Within HISS, a non-defective O atom near the interface of amorphous SiO<sub>2</sub> on β-Ga<sub>2</sub>O<sub>3</sub>(-201) (5.7 Å into the amorphous SiO2 from interface 1, total charge +1, reaction: O-H → H on another O, sought towards the channel's middle) (remark: one path at one site in one model; not checked against measurements) is found to have a forward energy barrier of 1.29 eV, an activation energy of the reverse reaction of 1.11 eV and an energy of the final state relative to the initial state of 0.18 eV.
A zirconium atom occupying a zinc lattice site in ordered Mg<sub>0.5</sub>Zn<sub>0.5</sub>Se (P-4m2, #115) (alloy with an ordered atomic arrangement) was studied in r²SCAN+rVV10, where its QTAIM charge of the Zr atom with the defect in the +2 charge state equals 2.02 e, its QTAIM charge of the Zr atom with the defect in the +1 charge state equals 1.75 e and its QTAIM charge of the Zr atom with the defect in the 0 charge state equals 1.40 e.
an O vacancy plus H close to the interface between orthorhombic-phase Hf<sub>0.5</sub>Zr<sub>0.5</sub>O<sub>2</sub>(100) and amorphous SiO<sub>2</sub> (distance from interface 1 into the amorphous SiO<sub>2</sub>: 5.7 Å) was studied in TASK (remark: one site in one model; shallow levels aren't counted; the passivant doesn't stay bonded at the defect; includes a wider rearrangement of the stack), where its stable charge state with the Fermi level at the VBM of orthorhombic Hf<sub>0.5</sub>Zr<sub>0.5</sub>O<sub>2</sub> equals 3 e and its stable charge q for E<sub>F</sub> at the CBM of orthorhombic Hf<sub>0.5</sub>Zr<sub>0.5</sub>O<sub>2</sub> equals -1 e.
Within r2SCAN, an O atom (bonded to 4 In; 3.17 Å from the defect) at an O vacancy (charge 0; the missing O was bonded to 3 In; nearest metals In at 1.6 Å, In at 2.0 Å, In at 2.1 Å, Zn at 3.6 Å and Zn at 3.6 Å) in amorphous In-Zn oxide (In:Zn = 2:1) (remark: not checked against measurements; a learned potential made the glass; with the core hole its sign may differ) is found to have an O 1s BE shift (initial state only) vs. mean O BE of the defect-free film of 0.14 eV and an initial-state ΔBE(O 1s) vs. the same atom without the defect of -0.11 eV.
Within rev-vdW-DF2, O<sub>2</sub>* → 2 O* on MeCp-precovered Ir(211) (1.6 MeCp nm⁻²) (lateral cell area: 1.82 nm²) (remark: this method missed its lab check on clean surfaces' barriers; any barrier to entering the layer is left out; no saddle was found on the path) is found to have a top of the proposed energy profile, with the gas-phase reactant as the zero of energy of -2.66 eV.
A bismuth atom occupying an indium lattice site in bixbyite diindium trioxide (charge +1, spin 1/2, on the In site with 6 O at a mean 2.19 Å, about C2 symmetry, nucleus: O with 3 In at 2.16 to 2.25 Å and 1 Bi at 2.25 Å, 2.25 Å from the atom with the most spin, mean of 2 alike) was studied in r²SCAN on HSE06 geometries, where its C<sub>Q</sub>(¹⁷O) equals 0.62 MHz and its local spin population from Voronoi analysis equals 0.110 electrons.
Within r2SCAN, an extra Pt atom in amorphous Ti42Si8N50 (relaxed from the largest voids, mean over sites) (remark: this method missed its lab check; a learned potential made the glass; the glass settled further at some sites; single hops understate the barrier to diffusion) is found to have a lowest barrier for a single hop of 1.97 eV and a saddle-point energy of the lowest-barrier hop relative to bulk Pt of 1.31 eV.
HF<sub>2</sub>⁻-induced splitting of WO<sub>2</sub>(OH)-OWO<sub>2</sub>OH (WO<sub>3</sub> model cluster) at its W–O bond under aqueous conditions (1 further explicit water, etchant at 1 mol/L, an alternative to the lowest path found, direct path with no adduct) was studied in PBE0-D3(BJ)/SMD//B3LYP-D4 (remark: this method missed its lab check; the metal has fewer neighbors than in many solids, so may react far more easily than its film; the metal may hold too few waters; with so few waters the barrier may be far off; ωB97M-V's barriers on metals are below measured ones; forms with a further bridge, which can be much lower, were left out), where its Gibbs free energy barrier at 25 °C (largest rise from the reactants or any preceding minimum) equals 22.6 kJ mol⁻¹.
Within RPBE//rev-vdW-DF2, CH<sub>2</sub>OH(ads) on Ru(0001) at a preadsorbed 1,5-COD coverage of 1.3 nm⁻² (1.59 nm² cell, cod: 1,5-cyclooctadiene) (remark: the same calculation in rev-vdW-DF2 missed its lab check on clean surfaces) is found to have a formation energy taking CH<sub>4</sub>(g), H<sub>2</sub>O(g) and H<sub>2</sub>(g) as reference states of 1.85 eV.
the aqueous-phase hydrolysis of the Zr-O linkage by water in the ZrF<sub>3</sub>-OZr(OH)<sub>3</sub> cluster representing ZrO<sub>2</sub> (hydrolytic cleavage in neat water with 3 additional explicit waters) was studied in r²SCAN-D4/SMD//B3LYP-D4 (remark: this method missed its lab check; includes the metal's uptake of water; the metal may hold too few waters; forms with a further bridge, which can be much lower, were left out), where its ΔG<sub>RC</sub> relative to isolated reactants (T = 25 °C) equals -105.3 kJ mol⁻¹ and its free energy change from the separate reactants to the Zr-O bond-breaking transition state at 25 °C equals -59.2 kJ mol⁻¹.
The reaction Ge-O-H* + SiH3(NiPr2) → Ge-O-SiH3* + HNiPr2 (next cycle's ligand exchange; following O-H* + GeCl4 → O-GeCl3* + HCl and then O-GeCl3* + H2O → O-GeCl2(OH)* + HCl and then O-GeCl2(OH)* + H2O → O-GeCl(OH)2* + HCl and then O-GeCl(OH)2* + H2O → O-Ge(OH)3* + HCl; the grafted Ge is bonded to one O of the surface) on (101) surface of α-cristobalite SiO<sub>2</sub> with 4.9 Q³ silanols per nm² (lateral cell size 1.63 nm²) was studied in r²SCAN+rVV10 (remark: the saddle covers only a later part of the step; charges from the smooth valence density), where its net Bader charge of the reacting Si at the TS equals 2.70 e and its net Bader charge of the reacting N at the TS equals -1.35 e.
the reaction Rh(EtCp)(cod)* + O* → Rh(EtCp)* + cyclo[CH(O)CH2CH2CHCHCH2CH2CH]* on Rh(211) precovered with 7.9 O per nm² (1.78 nm² cell, cod: 1,5-cyclooctadiene) was studied in harmonic transition-state theory on rev-vdW-DF2 (remark: this method missed its lab check on clean surfaces' barriers; the layer rearranges into a higher form than its reference, and a lower one may exist; the barrier may be too high, as the path starts above the reactants' lowest state; only an estimate, as no saddle converged; may be too fast, as any rise to the separated fragments isn't counted), where its log10 of the forward rate constant in s⁻¹ at 200 °C, per site at unit coverages equals -9.6, its log10 of the forward rate constant in s⁻¹ at 300 °C, per site at unit coverages equals -5.4 and its log10 of the forward rate constant in s⁻¹ at 400 °C, per site at unit coverages equals -2.5.
GaP (space group F-43m) doped with 7.7×10²⁰ cm⁻³ Se occupying 3.12% of the P sublattice (periodic dopants in charge state q = 0, undoped lattice parameters from r2SCAN) was studied in r2SCAN (remark: not checked against measurements; rough, as the carriers share unlike valleys), where its average linear lattice strain if the cell were allowed to relax equals 0.139 %, its lattice strain Δa/a<sub>0</sub> normalised by the number of dopant atoms per unit volume equals 1.80 Å3 and its calculated strain-induced band-gap shift (dopant lattice strain only) equals 0.007 eV.
Hf<sub>0.5</sub>Zr<sub>0.5</sub>O<sub>2</sub> in the tetragonal P42/nmc phase with 6.25% aluminum and 6.25% phosphorus substitution on the cation sublattice (zero external stress, random alloy modelled by one Hf<sub>14</sub>Zr<sub>14</sub>Al<sub>2</sub>P<sub>2</sub>O<sub>64</sub> SQS) was studied in r²SCAN+rVV10 (remark: not checked against measurements; the tetragonal cell is distorted, and is tetragonal only on average), where its bulk modulus (Voigt–Reuss–Hill average) equals 203 GPa and its G<sub>H</sub> equals 54 GPa.
Within HSE06, a gallium atom occupying a zirconium lattice site adjacent to a nitrogen atom occupying an oxygen lattice site in monoclinic zirconium(IV) oxide (charge +1, spin 1/2, on the O site with 3 Zr at a mean 2.09 Å, about C1 symmetry, nucleus: O with 3 Zr at 2.03 to 2.19 Å, 2.84 Å from the atom with the most spin) (remark: this charge is never the stable one) is found to have a PAW-sphere p spin population of the atom of 0.015 electrons.
Within HSE06 on r²SCAN+rVV10 geometries, the P21/c monoclinic phase of Hf<sub>0.5</sub>Zr<sub>0.5</sub>O<sub>2</sub> with Y dopants on 6.25% of cation sites and Ta co-dopants on 6.25% (polar-phase (001) in-plane lattice, ε<sub>∥</sub> = 0%, this phase in its lowest-energy epitaxial orientation, single quasirandom Hf<sub>14</sub>Zr<sub>14</sub>Y<sub>2</sub>Ta<sub>2</sub>O<sub>64</sub> supercell) (remark: not checked against measurements) is found to have a shift of the highest occupied level from its position in the polar Pca2_1 film, using anion alignment of -0.06 eV and an E<sub>CBM</sub> − E<sub>CBM</sub>(polar Pca21 film), aligned at the anions of -0.17 eV.
Within PBEsol on HSE06 geometries, an O vacancy (charge +2; 2.6 Å into the amorphous SiO2 from the SiO2/HfO2 interface nearest the channel's lower face; nearest its centre are Hf at 2.3 Å, O at 2.6 Å and O at 2.6 Å) in a stack of HfO<sub>2</sub>/SiO<sub>2</sub> (IL)/Si(001) (remark: atoms' shifts narrowly missed their lab check; one small model of the interface; includes a wider rearrangement of the stack; atoms move off their sites) is found to have a defect-induced Si 2p core-level binding energy shift (initial-state approximation, single atom at 3.8 Å from the defect centre, lower-valued of 2 groups there) of 0.41 eV, an initial-state ΔBE(Si 2p) due to the defect (single atom, higher ΔBE of 2 site types 3.8 Å from defect center) of 0.66 eV, a defect-induced initial-state ΔE<sub>B</sub>(O 1s) for one atom at a distance of 3.8 Å from the defect center of 0.62 eV and a defect-induced initial-state ΔE<sub>B</sub>(Si 2p) for one atom at a distance of 3.9 Å from the defect center of 0.49 eV.
An In atom (with a share of the trapped electrons; neighbours O at 2.04, 2.17, 2.27, 2.39 and 2.56 Å; nearest metal Ga at 2.90 Å; 1.94 Å from the defect) at an O vacancy (charge 0; the missing O was bonded to 3 In and 1 Ga; nearest metals Ga at 1.7 Å, In at 1.9 Å, In at 2.4 Å, In at 2.9 Å and In at 3.5 Å) in amorphous In-Ga-Zn oxide (In:Ga:Zn = 10:1:1) was studied in HSE06 on r²SCAN geometries (remark: such values missed their lab check, which had only other elements; a learned potential made the glass), where its ¹¹⁵In NMR quadrupolar coupling parameter C_Q equals -311 MHz and its EFG asymmetry parameter η equals 0.34.
Within RPBE on r²SCAN+rVV10 geometries, the Pt(111)/wz-Al<sub>0.67</sub>Sc<sub>0.33</sub>N(0001)/Pt(111) heterostructure under short-circuit conditions (8 cation planes thick, ordered alloy with zigzag chains of the rarer cation, fcc Pt strained to fit the film, abrupt single-domain model, polarized from bottom to top, with one added H atom in the layer of cation plane 4 from the bottom, one per 55 Å², neutral cell) (remark: not checked against measurements) is found to have a hydrogen insertion energy referenced to H<sub>2</sub> at 0 K, uncorrected of 0.70 eV.
Within ωB97X-D3(BJ), the post-reaction complex of the ligand exchange Ru(CH<sub>3</sub>)Cl<sub>3</sub> + Al(CH<sub>3</sub>)<sub>3</sub> → Ru(CH<sub>3</sub>)<sub>2</sub>Cl<sub>2</sub> + Al(CH<sub>3</sub>)<sub>2</sub>Cl in the gas phase (S = 0) is found to have a d(Ru–Cl) for the bond broken by the reaction of 2.49 Å, a Ru-Cl Mayer bond order (bond broken by the reaction) of 0.51, a d(Al–C) for the bond broken by the reaction of 3.90 Å, an Al-C Mayer bond order (bond broken by the reaction) of 0.00, a Ru–C separation for the bond created by the reaction of 1.98 Å and a Ru-C Mayer bond order (bond formed by the reaction) of 1.14.
An aluminum atom occupying a silicon lattice site adjacent to antisite silicon on the nitrogen sublattice in beta-trisilicon tetranitride (3-coordinate N site, mean N–Si bond length 1.74 Å, spin-only moments 0 μB (charge 0) and 1 μB (charge -1), charge 0 in a higher-lying local minimum) was studied in DD-r²SCAN (remark: a lower electronic state was found; one charge is never the lowest (negative U); the pair isn't bound at some charges; from an extrapolated curve; such barriers missed their lab check, and real ones can be far lower), where its classical hole-capture energy barrier from the crossing of the configuration-coordinate curves, initial charge -1 equals 2.20 eV.
the reaction Me-amd* → CH3NC(CH3)NCH2* + H* on Al-terminated Ni2Al3(10-11) (Me-amd: N,N'-dimethylacetamidinate) was studied in rev-vdW-DF2 (remark: this method missed its lab check), where its E<sub>a</sub> from the adsorbed reactant equals 1.17 eV.
GaP (space group F-43m) doped with 3.9×10²⁰ cm⁻³ Si occupying 1.56% of the Ga sublattice (neutral dopants in a periodic supercell, undoped r2SCAN lattice parameters, without SOC) was studied in LAK on r²SCAN geometries (remark: not checked against measurements), where its v<sub>doped</sub>/v<sub>undoped</sub> (band velocity at the Fermi surface, supercell folding corrected) equals 0.94, its retained spectral weight (unfolded band, Fermi surface) equals 81 %, its Si contribution to the band at the Fermi level equals 4.7 % and its replaced-atom character of the undoped band at the Fermi surface equals 1.0 %.
the solution-phase reaction H<sub>2</sub>O<sub>2</sub> + Si(OH)<sub>3</sub>(OSiH<sub>3</sub>) → H<sub>2</sub>O + Si(OH)<sub>2</sub>(OOH)(OSiH<sub>3</sub>) (solvent: water) (1 molar in pure water, molecules treated as undissociated, explicit solvent omitted) was studied in r²SCAN-D4/SMD//B3LYP-D4 (remark: checked against only a few measurements), where its free-energy change ΔG from reactants to products at 25 °C equals 22.8 kJ mol⁻¹.